dicalcium silicide (011) on a tribarium silicate (112) substrate was studied in r2SCAN+rVV10, where its work per unit area to separate the interface into two free surfaces equals 1.59 J/m2, its shortest interatomic distance across the interface equals 2.26 Å and its interfacial dipole equals 3.20 eV. Pm-3m ScRh3(100) on Fm-3m Au(111), fit 3 was studied in r2SCAN+rVV10, where its work per unit area to separate the interface into two free surfaces equals 3.40 J/m2, its shortest interatomic distance across the interface equals 2.64 Å and its work function difference (film minus the substrate) equals -0.804 eV. Fm-3m Cu(111) on Fm-3m Tl2PtCl6(111) was studied in r2SCAN+rVV10 (remark: this method failed a lab check: work of separation), where its work per unit area to separate the interface into two free surfaces equals 1.11 J/m2. Within r2SCAN+rVV10, sodium(100) on a Ba2PdF6(100) substrate (remark: this method failed a lab check: work of separation) is found to have a work per unit area to separate the interface into two free surfaces of 0.813 J/m2. Within r2SCAN+rVV10, the SnO2-ended barium stannate (001) (cubic perovskite type)/Pt3Sn(111) interface (remark: this method failed a lab check: a work of adhesion's change between two substrates) is found to have a reversible work per unit area to separate the interface into two free surfaces of 1.64 J/m2, a W_ad (capped at 2γ_metal) of 1.64 J/m2 and a wetting angle of 92.4 degrees. Within r2SCAN+rVV10, CoSn(0001) on a PtIn2(111) substrate is found to have a work per unit area to separate the interface into two free surfaces of 2.18 J/m2, a shortest interatomic distance across the interface of 2.58 Å and a work function difference (film minus the substrate) of 0.462 eV. niobium-tin(111) on a gold(111) substrate was studied in r2SCAN+rVV10, where its work per unit area to separate the interface into two free surfaces equals 3.20 J/m2, its shortest interatomic distance across the interface equals 2.73 Å and its work function difference (film minus the substrate) equals -1.49 eV. HoHg(111) on an AuSn4(001) substrate was studied in r2SCAN+rVV10, where its work per unit area to separate the interface into two free surfaces equals 2.29 J/m2, its shortest interatomic distance across the interface equals 2.91 Å and its work function difference (film minus the substrate) equals -1.55 eV. Within r2SCAN+rVV10, Pm-3m ScAl3(110) on P-62m Pt2Ge(10-10), fit 4 is found to have a work per unit area to separate the interface into two free surfaces of 4.13 J/m2, a shortest interatomic distance across the interface of 2.41 Å and a work function difference (film minus the substrate) of -1.51 eV. Pm-3m SrHg(110) on I4/mcm Ir3Si(110) was studied in r2SCAN+rVV10, where its work per unit area to separate the interface into two free surfaces equals 3.04 J/m2, its shortest interatomic distance across the interface equals 2.74 Å and its work function difference (film minus the substrate) equals -2.39 eV. Ti2AlC(0001) on a TiRu(110) substrate was studied in r2SCAN+rVV10, where its work per unit area to separate the interface into two free surfaces equals 4.72 J/m2, its shortest interatomic distance across the interface equals 2.51 Å and its work function difference (film minus the substrate) equals 0.193 eV. LaRh(010) on a cubic cadmium sulfide (100) substrate, coincidence cell 2 was studied in r2SCAN+rVV10 (remark: this method failed a lab check: work of separation), where its work per unit area to separate the interface into two free surfaces equals 2.35 J/m2.